Simulation summary

| formula | theory | remark | E$_{m}$^[$\bar{1}$11] (S interstitial/interstitialcy) [eV] | E$_{m}$^[2$\bar{5}$7] (S interstitial/interstitialcy) [eV] |
|---|---|---|---|---|
| S diffusion along the Σ13 (431)[-111] symmetric tilt grain boundary in fcc Cu | RPBE | the same calculation in r2SCAN missed its lab check; may depend on the cell's width | 0.84 | 0.96 |